{"compound": "monoclinic La2TiO5 (lanthanum titanium oxide)", "space_group": "C2/c, monoclinic", "method": "DFT-HSE06", "E_form [eV atom⁻¹]": -3.50}
{"compound": "orthorhombic CeNb3O9 (cerium niobium oxide)", "space_group": "Pmma, orthorhombic", "method": "DFT-r2SCAN", "E_form [eV atom⁻¹]": -3.10}
{"compound": "Li2Ca5(CO3)6·2H2O", "space_group": "Pc", "method": "HSE06+D3", "E_form [eV atom⁻¹]": -2.12}
{"compound": "monoclinic Sc2Ti8C9 (scandium titanium carbide)", "space_group": "C2/m, monoclinic", "method": "DFT-r2SCAN", "E_form [eV atom⁻¹]": -0.91}
{"compound": "tetragonal SrCa2AlO4F", "space_group": "I4/mcm, tetragonal", "method": "DFT-r2SCAN", "E_form [eV atom⁻¹]": -3.44}
{"compound": "LaGaTeO6", "space_group": "P-31c", "method": "DFT-r2SCAN", "E_form [eV atom⁻¹]": -2.24}
{"compound": "V2O5·3H2O", "space_group": "P1", "method": "r2SCAN+rVV10", "E_form [eV atom⁻¹]": -1.67}
{"compound": "tetragonal intermetallic Ni2Pd3Pt", "space_group": "P4/mmm, tetragonal", "method": "DFT-r2SCAN", "E_form [eV atom⁻¹]": -0.06}
{"compound": "chalcopyrite AgAlTe2", "method": "r2SCAN+rVV10", "E_form [eV atom⁻¹]": -0.40}
{"compound": "MgZn2BeS4", "space_group": "Pc", "method": "DFT-r2SCAN", "E_form [eV atom⁻¹]": -1.18}
{"compound": "tetragonal Li3TlCd6In2Te4Se8", "space_group": "P-4, tetragonal", "method": "r2SCAN+rVV10", "E_form [eV atom⁻¹]": -0.74}
{"compound": "KNb2O4", "space_group": "Pmmn", "method": "DFT-r2SCAN", "E_form [eV atom⁻¹]": -2.59}